Simulation summary

## monoclinic TaNO(001) in C2/m, 12.8 Å thick layer
PET-MAD-S 1.6+D3(BJ) (machine-learned potential) results
surface energy γ: 1.4 J/m^2

## tetragonal Th3Ge2(101) in P4/mbm, 7.3 Å thick layer
r²SCAN results
surface energy γ: 1.5 J/m^2

## In4NPAs2 in Cm, (010) surface, 10.3 Å film
GGA-PBE results
surface energy γ: 0.4 J/m^2

## ScInN2 in P3m1, (11-20) surface, 8.9 Å film
GGA-PBE results
surface energy γ: 1.4 J/m^2

## trigonal GaAlNP(11-20) in P3m1, 8.7 Å thick layer
r²SCAN results
surface energy γ: 0.4 J/m^2

## trigonal Al2PSb(11-20) in P3m1, 14.3 Å thick layer
PET-OMat-S (machine-learned potential) results
surface energy γ: 0.4 J/m^2

## orthorhombic PdNiInSb(100) in Pmn21, 7.3 Å thick layer
PET-OMat-S (machine-learned potential) results
surface energy γ: 0.9 J/m^2

## orthorhombic MgNi2P(100) in Pnma, 9.6 Å thick layer
MACE-MPA-0 (machine-learned potential) results
surface energy γ: 1.5 J/m^2

## orthorhombic nickel monosilicide(001) in Pmmn, 4.7 Å thick layer
MACE-MPA-0 (machine-learned potential) results
remark: doubtful
surface energy γ: 1.8 J/m^2

## orthorhombic Ge2N2O(010) in Cmc21, 5.8 Å thick layer
LDA results
remark: doubtful: it includes the strain energy of another functional's geometry
surface energy γ: 1.8 J/m^2

## tetragonal TiVO4(100) in I-4m2, 5.7 Å thick layer
GGA-PBEsol results
remark: doubtful: it includes the strain energy of another functional's geometry
surface energy γ: 0.7 J/m^2

## CrB-type calcium monosilicide(100), 4.5 Å thick layer
r²SCAN results
remark: doubtful: it includes the strain energy of another functional's geometry
surface energy γ: 1.1 J/m^2

## δ-Al3Ni2(0001) in P-3m1, 14.6 Å thick layer
GGA-PBEsol results
surface energy γ: 1.9 J/m^2

## L12 MnPt3(111) in Pm-3m, 6.7 Å thick layer
GGA-PBEsol results
surface energy γ: 2.1 J/m^2

## LaLuO3 in Pnma, (100) surface, 9.0 Å film
MACE-MPA-0 (machine-learned potential) results
surface energy γ: 1.1 J/m^2

## B2 AlFe(110), 10.1 Å thick layer
GGA-PBEsol results
surface energy γ: 2.2 J/m^2

## orthorhombic LiFeF4(100) in Cmmm, 9.7 Å thick layer
GGA-PBEsol results
remark: not the ground state; doubtful: it includes the strain energy of another functional's geometry
surface energy γ: 1.5 J/m^2

## orthorhombic MnFeB2(010) in Pmc21, 12.1 Å thick layer
MACE-MPA-0 (machine-learned potential) results
surface energy γ: 2.7 J/m^2

## monoclinic HfTiSi4(001) in P2/c, 6.3 Å thick layer
GGA-PBE results
remark: doubtful: it includes the strain energy of another functional's geometry
surface energy γ: 2.1 J/m^2

## MnP in Pnma, (001) surface, 5.8 Å film
PET-MAD-S 1.6 (machine-learned potential) results
surface energy γ: 2.5 J/m^2

## Na2Be2O3 in P21/c, (001) surface, 9.8 Å film
r²SCAN results
surface energy γ: 0.9 J/m^2

## orthorhombic Ta2TiC3(001) in Immm, 9.4 Å thick layer
PET-OMAD-S (machine-learned potential) results
surface energy γ: 4.0 J/m^2

## β-tritin tetranitride(10-10) in P63/m, 7.6 Å thick layer
r²SCAN results
remark: doubtful: it includes the strain energy of another functional's geometry
surface energy γ: 1.5 J/m^2

## Pt2GeSi in Pmn21, (100) surface, 9.1 Å film
SevenNet-l3i5 (machine-learned potential) results
surface energy γ: 1.1 J/m^2